Computed values

| formula | symmetry | method | net spin moment [μB per atom] | observed |
|---|---|---|---|---|
| Cs3RbAu4 | Pm-3m | DFT (r2SCAN) | 0.00 | - |
| CaZn₂O₃ | Pnma, orthorhombic | DFT (r2SCAN) | 0.00 | - |
| ZrCoGe | P6̄2m, hexagonal | DFT (r2SCAN) | 0.00 | - |
| ScCo₂Sn | I4/mmm, tetragonal | DFT (r2SCAN) | 0.15 | ScCo2Sn (Fm-3m): saturation moment per atom 0.255 μB (at 4.2 or 5 K) |